First-principles data

Crystal; Symmetry; measured; Method; ρ(300 K) [μΩ·cm]
Ti₃SnC₂; #160; -; GGA-PBEsol; 10.8
BaZnSn₃; #107; -; GGA-PBEsol; 19.5
LaGaAl; #187; -; GGA-PBEsol; 44.2
L21 LuAu₂In; -; -; GGA-PBEsol; 16.7
TiAl3-type NbGa₃; -; -; r²SCAN; 23.9
BaSi; #63; -; r²SCAN; 69.5
Pd2CdZn; P4/mmm; -; GGA-PBEsol; 5.0
PtCd; P4/mmm; -; r²SCAN; 3.7
cubic Laves phase LaPt₂; -; -; GGA-PBEsol; 29.2
CaCo₂Si₂; #139; -; r²SCAN; 11.6
W2Ir3Zn; P-6m2; -; GGA-PBEsol; 9.5
LiCa₂Mg₃; #194; -; r²SCAN; 11.8
CeSi5; Immm; -; GGA-PBEsol; 13.8
AlB2-type ScB₂; -; resistivity 55 μΩ cm; GGA-PBEsol; 7.7
BaIr2In9; P6/mmm; -; GGA-PBEsol; 36.5
MgNiZnSi; #186; -; r²SCAN; 13.0